* ferroelectric orthorhombic ZrO2, Sr(Zr) center: DD-RSH-CAM (remark: this charge state isn't settled) closest strontium–oxygen distance, charge state -2 2.27 Å, off-center distance of the Sr dopant, charge state -2 0.11 Å
* bixbyite In2O3 in Ia-3, no. 206, Sr(In) center, Wyckoff 8a site, 6-fold coordinated by O, mean neighbour distance 2.18 Å: DFT (r2SCAN) (remark: this charge state isn't settled) closest strontium–oxygen distance, charge state +2 2.30 Å, off-center distance of the Sr dopant, charge state +2 0.89 Å, closest strontium–oxygen distance, charge state 0 2.39 Å, off-center distance of the Sr dopant, charge state 0 0.04 Å, closest strontium–oxygen distance, charge state -1 2.42 Å, off-center distance of the Sr dopant, charge state -1 0.00 Å